At the DFT-r2SCAN level, La2Cu2GeZn [P-6m2] shows a resistivity times mean free path, ρλ (along c) of 17.19 10⁻¹⁶ Ω m².